DFT-r2SCAN predicts that NaNb8C6As4 (P2/m) has a magnetic moment per atom of 0.00 μB per atom.

DFT-PBEsol gives Sm$_{2}$IrAg intermetallic (P2$_{1}$/m) a ΔH$_{f}$ of -0.52 eV/atom.

DFT-r2SCAN predicts that the (001) surface of PdAu (I41/amd) has an electron work function of 5.30 eV.

DFT-HSE06 gives Lu2Ge2O7 (C2/m) a calculated minimum direct band gap of 5.75 eV.

DFT-PBEsol gives cerium tantalum carbide (Ce$_{2}$Ta$_{2}$C$_{3}$) (C2/m) a density of 11.07 g cm⁻³, a formation energy with respect to competing phases of -35 meV per atom and a density of states at the Fermi energy of 0.84 per eV per atom.

r2SCAN+D4 gives hafnium telluride (Hf$_{2}$Te$_{11}$) (Amm2) an exfoliation energy of 11.7 meV/Å².

r2SCAN+rVV10 predicts that the (11-1) surface of SnO2 (P21/c) has a surface energy σ of 1.61 J m⁻².

DFT-r2SCAN gives thorium molybdenum oxide (ThMo$_{2}$O$_{8}$) (P4/mcc) a magnetic moment per atom of 0.00 μB per atom.